CdSeO4 in Cmcm, +2.25% uniaxial deformation along [100], cell otherwise fixed by GGA-PBE -> calculated band gap 1.74 eV